With transition-state theory on optB88-vdW//r²SCAN+rVV10, we obtain for tetrakis(ethylmethylamido)hafnium adsorbed on clean (111) surface of platinum (surface cell area 1.07 nm², p = 10 Pa) (remark: not checked against measurements; crowded by its periodic images; its electronic state is in doubt) a log10 of the equilibrium fractional coverage of the molecular (non-dissociated) precursor state at 250 °C, ignoring its reactions of 0.0.